{"compound": "(100) Ag2S surface", "space_group": "Cmcm, orthorhombic", "system": "thickness t = 4.6 Å", "method": "SevenNet-0 (machine-learned potential)", "specific surface energy [J m⁻²]": 0.14}
{"compound": "CsHgSb", "space_group": "P6_3/mmc, hexagonal", "system": "substitutional germanium impurity at the antimony site, on 1 of 8 sublattice sites", "method": "PBEsol", "substitution energy E_sub [eV]": 1.04}
{"compound": "TaNbO5", "space_group": "Pmm2, orthorhombic", "method": "PBE", "cell parameter a [Å]": 3.849, "lattice parameter b [Å]": 7.392, "lattice parameter c [Å]": 6.246}
{"compound": "InSb", "experiment": "band gap = 0.18 eV (sphalerite, at Γ)", "method": "r²SCAN", "remark": "doubtful: the gap is so narrow that the bands may be crossed or inverted", "calculated band-gap energy [eV]": 0.12}
{"compound": "ReCoP", "space_group": "Pnma", "system": "(010) surface, 7.6 Å film", "method": "PET-OMat-S (machine-learned potential)", "specific surface energy [J m⁻²]": 2.24}
{"compound": "V2AlO4", "space_group": "I4_1/amd, tetragonal", "method": "r²SCAN", "remark": "doubtful", "electronic DOS in a window of about ±0.4 eV centered on the Fermi energy [states/eV per atom]": 0.243}
{"compound": "(001) HfOS surface", "space_group": "P2_13, cubic", "system": "thickness t = 5.6 Å", "method": "PBE0@PBE", "conduction band minimum below the vacuum level [eV]": 2.26}
{"compound": "MoSeTe", "space_group": "R3m", "system": "sheet, 2 layers", "method": "r²SCAN+D3(BJ)", "remark": "doubtful", "conduction band minimum below the vacuum level [eV]": 4.94}